Simulation summary

With SevenNet-l3i5+D3(BJ) (machine-learned potential), we obtain for Sb2TeSe4 in C2/m a bulk modulus of 13 GPa.

Calculations on Zn<sub>Al</sub> in Fe<sub>7</sub>Al in I4/mmm, No. 139 (1-in-4 replacement) with N12 (remark: doubtful: it includes the strain energy of another functional's geometry) yield a substitution energy of 1.2 eV.

Calculations on the (110) surface of eta-Mn3N2 in I4/mmm (4.0 Å film) with DFT-HSE06 (remark: not the ground state) yield a density of states within about 0.2 eV of the Fermi level of 0.208 states/eV per atom, a spin polarisation near the Fermi level of 99.99 % and a largest spin moment on one atom of 3.946 μB.

Calculations on O<sub>i</sub><sup>0</sup> in In<sub>4</sub>BSb<sub>5</sub> in Cm, No. 8 (supercell size: 30 atoms, reference: pure elements) with DFT-PBEsol yield a formation energy of -3.0 eV.

Calculations on a film, in (010) orientation, of ReFeP (ca. 8 Å thick) with DFT-PBEsol yield a density of states within about 0.2 eV of the Fermi level of 0.882 states/eV per atom, a spin polarisation near the Fermi level of -18.38 % and a largest spin moment on one atom of 1.602 μB.

With r2SCAN+rVV10, we obtain for the (100) PbBrI surface in Pnma, No. 62 (thickness t = 8.7 Å) (remark: doubtful: it includes the strain energy of another functional's geometry) a surface energy of 0.2 J/m².

Calculations on Ag<sub>3</sub>Hg<sub>2</sub>In<sub>3</sub>Te<sub>4</sub>Se<sub>4</sub> in P2, No. 3 with HISS yield a volume of 31 Å³ per atom.

Calculations on MnAu2Ag6 in C2/m with r2SCAN+rVV10 yield a magnetic moment of 0.5 μB per atom.